First-principles data

[r2SCAN meta-GGA] Ag5FCl4 in I4/mmm, biaxially strained by +2.4% in the (001) plane: strain along the (001) plane normal = -2.100 %
[r2SCAN meta-GGA] La2Pt3ZnSn4 in P-4m2, biaxially strained by +1.5% in the (001) plane: strain along the (001) plane normal = -1.858 %
[r2SCAN meta-GGA] TiPt7 in I4/mmm, biaxially strained by -0.5% in the (001) plane: strain along the (001) plane normal = 0.602 %
[GGA-PBEsol] CeFeSi in P4/nmm, biaxially strained by +0.75% in the (001) plane: strain along the (001) plane normal = -0.505 %
[r2SCAN meta-GGA] Sc2Pd3Ag in P4mm, biaxially strained by -1% in the (001) plane: strain along the (001) plane normal = 1.143 %
[GGA-PBEsol] Fe14CoNi in I4/mmm, +2% biaxial strain in the (001) plane: strain along the (001) plane normal = -1.973 %
[HSE06 hybrid DFT] K3Na2AuO2Te in P-4m2, biaxially strained by -1% in the (001) plane: strain along the (001) plane normal = 0.517 %
[r2SCAN meta-GGA] Fr2PdF5 in P4/mmm, -0.5% biaxial strain in the (001) plane: strain along the (001) plane normal = 0.165 %
[GGA-PBEsol] IrMn in P4/mmm, biaxially strained by +1.5% in the (001) plane: strain along the (001) plane normal = -1.263 %
[r2SCAN meta-GGA] Zr8C4O in P-4m2, +1% biaxial strain in the (001) plane: strain along the (001) plane normal = -0.660 %
[r2SCAN meta-GGA] Ta2WGe2 in P4/mbm, -3% biaxial strain in the (001) plane: strain along the (001) plane normal = 3.609 %
[GGA-PBEsol] MnCu2Zn in P4/mmm, biaxially strained by -1.5% in the (001) plane: strain along the (001) plane normal = 2.298 %